Formula & Space group & Case & Functional & Remark & Relative energy vs. the R-3 ordering with 25% heteroatomic pairs [meV atom⁻¹] \\
\hline
MgTiO$_{3}$ & No. 155 & R32 ordering, 12% unlike pairs & SCAN+rVV10 & doubtful: it includes the strain energy of another functional's geometry & 193.2 \\